Simulation summary

Rh2O3(II)-type Fe2O3 (space group Pbcn), at 300 K
functional: r2SCAN+U
κ$_L$,a: 8.4 W m⁻¹ K⁻¹
κ$_L$ along b: 9.3 W m⁻¹ K⁻¹
c-axis lattice thermal conductivity: 8.4 W m⁻¹ K⁻¹
measured: Fe2O3 (haematite, R-3c): thermal conductivity = 12.1 W/(m K) (single crystal, along c, 298 K); Fe2O3 (hematite, R-3c): thermal conductivity = 14.7 W/(m K) (in the basal plane, 298 K)

ordered MoTe$_{0.5}$Se$_{0.5}$S (space group P3m1), evaluated at temperature T = 600 K
functional: r2SCAN+rVV10
remark: metallic, and in good metals electrons carry most of the heat; the lattice part leaves out scattering by electrons, so may be too high
κ$_L$: 17 W m⁻¹ K⁻¹
lattice contribution to thermal conductivity in the isotopically pure limit: 18 W m⁻¹ K⁻¹
polycrystalline lattice thermal conductivity (100 nm grain size): 11 W m⁻¹ K⁻¹
lattice thermal diffusivity (D$_{lat}$): 8.7 mm²/s
C$_V$/V: 1.97 MJ/(m³ K)
mode-heat-capacity-weighted average anharmonic linewidth as a percentage of frequency: 0.69